| Formula | System | Theory | Remark | C_Q (e²qQ/h) of ¹⁷O [MHz] | η (EFG) |
|---|---|---|---|---|---|
| amorphous InGaZnO4 of low density (5.24 g/cm³) | O atom (bonded to 1 In, 1 Ga and 1 Zn; 3.05 Å from the defect) at an O vacancy (charge +2; the missing O was bonded to 2 Ga and 1 Zn; nearest metals Zn at 2.3 Å, Ga at 2.5 Å, Ga at 2.7 Å, In at 3.3 Å and Ga at 3.8 Å) | r²SCAN | such values missed their lab check; a learned potential made the glass; includes a lasting rearrangement of the glass | 5.27 | 0.29 |